| crystal | symmetry | method | result |
|---|---|---|---|
| trigonal InAl5As6 | P3m1, #156 | MACE-MPA-0+D3(BJ) (machine-learned potential) | energy of formation -0.37 eV/atom |
| trigonal WMo2 | P-3m1, #164 | GGA-PBE | density of states within about 0.2 eV of the Fermi level 0.568 states/eV per atom; mean Fermi velocity 7.348 10⁵ m/s |